rock salt SiC in Fm-3m, No. 225 by PET-OMAD-S (machine-learned potential) → relative energy E_rel (reference: R3m structure) 657.4 meV per atom